Computed values

1. Cu3Mg2S4Te (R3m, no. 160), -3% uniaxial strain along [0001]: r²SCAN volume 20.7 Å³ per atom
2. Pd3Mg2Sb (C2/m, no. 12): HSE06 density of states within about 0.4 eV of the Fermi level 0.274 states/eV per atom
3. VCu3S3Se (R3m, no. 160), -0.75% uniaxial strain along [11-20]: B3LYP volume 22.1 Å³ per atom
4. Ag2MgSiSe4 (I-42m, no. 121), +3% uniaxial strain along [001]: PET-MAD-S 1.6 (machine-learned potential) volume 25.3 Å³ per atom